Computed values

crystal & space group & functional & shear modulus [GPa] & Young's modulus [GPa] \\
\hline
CsBeAsO4 & Pna21, no. 33 & r²SCAN & 31 & 79 \\
LiNiFeO4 & P-1, no. 2 & r²SCAN & 57 & 150 \\
Ti2InC & P63/mmc & r2SCAN+rVV10 & 109 & 261 \\
Ba6PtTi5O18 & P3m1 & r²SCAN & 73 & 185 \\